First-principles data

compound; symmetry; system; functional; result
Hf₂O; P-3m1, No. 164; -; LDA; "N(E) within ~0.2 eV of EF 0.258 states/eV per atom; average Fermi velocity 6.005 10⁵ m/s"
NbBTe; R-3m, No. 166; -; HSE06+D3(BJ); "N(E) within ~0.2 eV of EF 0.182 states/eV per atom; shear modulus (VRH average) 98.48 GPa; E_VRH 227.7 GPa; elastic constant C11 326.0 GPa; elastic constant C12 56.83 GPa; elastic constant C13 32.87 GPa"
Zr₂PdGe; P4/mmm, No. 123; -; r²SCAN; "N(E) within ~0.2 eV of EF 0.821 states/eV per atom; average Fermi velocity 3.832 10⁵ m/s; direction-averaged Drude plasma frequency 4.822 eV; Drude plasma frequency for light polarized in the basal plane 5.341 eV; Drude plasma frequency for light polarized along c 3.566 eV; bulk resistivity × MFP, directional mean 10.07 10⁻¹⁶ Ω m²"
Pb₃BeN₂O; P4/mmm, No. 123; -; mTASK; N(E) within ~0.2 eV of EF 0.165 states/eV per atom
Zr₅CN₄; P-6m2, No. 187; fixed Nb₅CN₄ cell; rev-vdW-DF2; N(E) within ~0.2 eV of EF 0.573 states/eV per atom
ScWF₆; Fm-3m, No. 225; -; r2SCAN+SOC; N(E) within ~0.2 eV of EF 0.981 states/eV per atom
BaMg₆In₂; P4/mmm, No. 123; -; GGA-PBEsol; N(E) within ~0.2 eV of EF 0.439 states/eV per atom
Ti₂PtAl₃; R-3m, No. 166; -; GGA-PBEsol; "N(E) within ~0.2 eV of EF 0.962 states/eV per atom; shear modulus (VRH average) 95.69 GPa; E_VRH 236.2 GPa; elastic constant C11 260.2 GPa; elastic constant C12 70.45 GPa; elastic constant C13 92.25 GPa"
ordered Sn₀.₆Si₀.₄; Imm2, No. 44; -0.5% strain applied along the [010] axis; LDA; N(E) within ~0.2 eV of EF 0.075 states/eV per atom
Nb3Co2Mg3; P-62m; -; PBEsol+SOC; N(E) within ~0.2 eV of EF 0.761 states/eV per atom
ScZr₃C; Pm-3m, No. 221; -; LDA; N(E) within ~0.2 eV of EF 0.984 states/eV per atom
V₂IrC; R3m, No. 160; -; GGA-PBEsol; "N(E) within ~0.2 eV of EF 0.584 states/eV per atom; average Fermi velocity 3.083 10⁵ m/s; shear modulus (VRH average) 160.0 GPa; E_VRH 406.6 GPa; elastic constant C11 514.5 GPa; elastic constant C12 180.8 GPa"